First-principles data

crystal; method; result
Pm-3m LaB6(111) on Fd-3m Si(111); r2SCAN+rVV10; shortest distance across 2.11 Å
Fm-3m TaN(100) on Pnma SrZnO2(101); r2SCAN+rVV10; "shortest distance across 2.03 Å; interface dipole 1.34 eV"
Fm-3m Pt(111) on P63mc InN(0001)B, fit 2; r2SCAN+rVV10; "shortest distance across 2.07 Å; interface dipole 0.373 eV"
Pm-3m TmAu(100) on P42/mnm SnO2(100), fit 3; r2SCAN+rVV10; "shortest distance across 2.10 Å; interface dipole -1.73 eV"
Ba3MgNb2O9(11-20) covered by Ta2Se3(10-1); r2SCAN+rVV10; "shortest distance across 1.94 Å; interface dipole 1.27 eV"
CdCN2(01-12) covered by cubic C(110), lattice match 2; r2SCAN+rVV10; shortest distance across 1.48 Å
Fm-3m Ar(110) on Pn-3m SiC2N4(110), fit 3; r2SCAN+rVV10; shortest distance across 3.39 Å
R-3 Mo3Te4(10-11) on P63mc AlN(11-20); r2SCAN+rVV10; "shortest distance across 2.31 Å; interface dipole 0.596 eV"
MgSiN2(100) covered by Al(111); r2SCAN+rVV10; "shortest distance across 1.89 Å; interface dipole 0.649 eV"
Im-3m Fe(110) on Pnma LaInO3(001), fit 2; r2SCAN+rVV10; "shortest distance across 1.93 Å; interface dipole 1.96 eV"
CdBr2(0001) [4H polytype] covered by Yb3Si5(10-10); r2SCAN+rVV10; "shortest distance across 3.06 Å; interface dipole -0.529 eV"
I41/amd Sn(101) on R-3 MnTiO3(10-14); r2SCAN+rVV10; "shortest distance across 2.13 Å; interface dipole -0.0200 eV"
SnO2(100) covered by Co2FeAl(110); r2SCAN+rVV10; "shortest distance across 1.79 Å; interface dipole -1.23 eV"
KH(100) covered by SiTe2(10-10); r2SCAN+rVV10; "shortest distance across 3.28 Å; interface dipole 0.556 eV"
K3OI(100) covered by hexagonal C(0001); r2SCAN+rVV10; "shortest distance across 3.13 Å; interface dipole 2.07 eV"
AlNbO4(20-1) covered by RuB2(001); r2SCAN+rVV10; "shortest distance across 2.06 Å; interface dipole -0.266 eV"
LiF(100) covered by Lu(10-10); r2SCAN+rVV10; "shortest distance across 2.25 Å; interface dipole 2.17 eV"
MgI2(0001) covered by Ag(110); r2SCAN+rVV10; "shortest distance across 3.08 Å; interface dipole 0.951 eV"
MgBr2(0001) covered by MgAg(110); r2SCAN+rVV10; "shortest distance across 3.34 Å; interface dipole 0.683 eV"
cubic C(111) covered by Te4O9(0001); r2SCAN+rVV10; shortest distance across 1.39 Å